* theta-Al₂O₃ [No. 12], Al vacancy next to a N-on-O substitution, charge +3, spin 1/2, on the Al site with 4 O at a mean 1.77 Å and the O site with 3 Al at a mean 1.83 Å, about Cs symmetry, nucleus: N with 3 O at 1.32 to 1.34 Å, part of the defect and with the most spin: hybrid DFT (HSE06) net p-electron spin within the atom's projector augmented-wave sphere 0.355 electrons
* bixbyite In₂O₃, N-on-O substitution next to an Al-on-In substitution, charge +2, spin 1/2, on the In site with 6 O at a mean 2.19 Å, about C1 symmetry, nucleus: O with 1 Al at 1.96 Å and 3 In at 2.17 to 2.22 Å, 2.82 Å from the atom with the most spin: hybrid DFT (HSE06) net p-electron spin within the atom's projector augmented-wave sphere 0.017 electrons
* β-Ga₂O₃ [No. 12], K-on-Ga substitution, charge +2, spin 2, on the Ga site with 4 O at a mean 1.84 Å, about C1 symmetry, nucleus: O with 3 Ga at 2.00 to 2.04 Å and 1 K at 2.26 Å, 3.79 Å from the atom with the most spin: hybrid DFT (HSE06) (remark: a lower, rearranged state exists; the ground state is unsure) net p-electron spin within the atom's projector augmented-wave sphere 0.656 electrons
* baddeleyite-type HfO₂, Ti-on-Hf substitution next to a Lu-on-Hf substitution, charge 0, spin 1/2, about C1 symmetry, nucleus: O with 3 Hf at 2.04 to 2.18 Å, 2.74 Å from the atom with the most spin: hybrid DFT (HSE06) net p-electron spin within the atom's projector augmented-wave sphere 0.039 electrons
* monoclinic ZrO₂, Co-on-Zr substitution, charge -1, spin 2, about C1 symmetry, nucleus: O with 3 Zr at 2.11 to 2.21 Å and 1 Co at 2.33 Å, 2.33 Å from the atom with the most spin: hybrid DFT (HSE06) net p-electron spin within the atom's projector augmented-wave sphere 0.036 electrons
* ordered Hf₀.₅Zr₀.₅O₂ [No. 7], N-on-O substitution next to an Al-on-Hf substitution, polar orthorhombic phase, Hf and Zr in alternate (001) planes, charge +3, spin 1/2, on the O site with 2 Hf and 1 Zr at a mean 2.11 Å, about C1 symmetry, nucleus: O with 1 N at 1.32 Å, 1 Hf at 2.16 Å and 1 Zr at 2.54 Å, 1.32 Å from the atom with the most spin: hybrid DFT (HSE06) net p-electron spin within the atom's projector augmented-wave sphere 0.179 electrons
* h-BN, N-on-B antisite next to a Be-on-B substitution, at the measured lattice, charge 0, spin 1/2, about Cs symmetry, nucleus: N with 3 N at 1.34 to 1.40 Å, part of the defect and with the most spin: hybrid DFT (HSE06) net p-electron spin within the atom's projector augmented-wave sphere 0.363 electrons
* wurtzite AlN [No. 186], O-on-N substitution next to a Hf-on-Al substitution, charge +1, spin 1/2, about C1 symmetry, nucleus: N with 3 Al at 1.87 to 1.90 Å and 1 Hf at 2.10 Å, 2.1 Å from the atom with the most spin: hybrid DFT (HSE06) net p-electron spin within the atom's projector augmented-wave sphere 0.019 electrons
* ZrSiO4 [I41/amd], vacancy of Zr, charge -1, spin 1/2, about C1 symmetry, nucleus: O with 1 Si at 1.70 Å and 1 Zr at 2.38 Å, with the most spin: hybrid DFT (HSE06) (remark: this charge is never the stable one; the state is in doubt) net p-electron spin within the atom's projector augmented-wave sphere 0.699 electrons
* rutile GeO₂, Si-on-Ge substitution next to an Al-on-Ge substitution, charge 0, spin 1/2, about Cs symmetry, nucleus: O with 2 Ge at 1.85 to 1.87 Å and 1 Al at 1.91 Å, 2.7 Å from the atom with the most spin, mean of 2 alike: hybrid DFT (HSE06) net p-electron spin within the atom's projector augmented-wave sphere 0.023 electrons
* beta-Si₃N₄, Si-on-N antisite next to a C-on-N substitution, charge -1, spin 1/2, on the N site with 3 Si at a mean 1.73 Å and the N site with 3 Si at a mean 1.73 Å, about C1 symmetry, nucleus: N with 3 Si at 1.71 to 1.75 Å, 1.75 Å from the atom with the most spin: hybrid DFT (HSE06) (remark: this charge is never the stable one) net p-electron spin within the atom's projector augmented-wave sphere 0.025 electrons
* MgO [Fm-3m], B on Mg's site next to Li on Mg's site, charge -1, spin 1/2, about Cs symmetry, nucleus: O with 5 Mg at 1.96 to 2.05 Å, 2.8 Å from the atom with the most spin, mean of 2 alike: hybrid DFT (HSE06) net p-electron spin within the atom's projector augmented-wave sphere 0.018 electrons
* alpha-GaN, F at an interstitial site next to a Sc-on-Ga substitution, charge 0, spin 1/2, about Cs symmetry, nucleus: N with 4 Ga at 1.93 to 1.96 Å, 2.77 Å from the atom with the most spin: hybrid DFT (HSE06) (remark: this charge is never the stable one) net p-electron spin within the atom's projector augmented-wave sphere 0.053 electrons
* tetragonal HfSiO₄ [No. 141], Si vacancy next to a Ti-on-Hf substitution, charge -3, spin 1/2, about Cs symmetry, nucleus: O with 2 Hf at 2.05 to 2.12 Å and 1 O at 2.21 Å, with the most spin: hybrid DFT (HSE06) net p-electron spin within the atom's projector augmented-wave sphere 0.707 electrons
* α-quartz SiO₂, P-on-Si substitution next to a Hf-on-Si substitution, charge 0, spin 1/2, about C1 symmetry, nucleus: O with 1 P at 1.60 Å and 1 Si at 1.64 Å, 1.6 Å from the atom with the most spin: hybrid DFT (HSE06) (remark: this charge is never the stable one) net p-electron spin within the atom's projector augmented-wave sphere 0.023 electrons
* cubic Y2O3 [Ia-3], N on O's site next to a vacancy of O, charge 0, spin 1/2, about C1 symmetry, nucleus: O with 4 Y at 2.23 to 2.30 Å, 2.23 Å from the atom with the most spin: hybrid DFT (HSE06) net p-electron spin within the atom's projector augmented-wave sphere 0.007 electrons
* 4H-SiC, Be-on-Si substitution next to a Be-on-Si substitution, 4H polytype, charge -1, spin 1/2, on the hexagonal site of Si and the hexagonal site of Si, about C1 symmetry, nucleus: Be with 3 C at 1.73 to 1.89 Å, part of the defect, 2.17 Å from the atom with the most spin: hybrid DFT (HSE06) net p-electron spin within the atom's projector augmented-wave sphere 0.033 electrons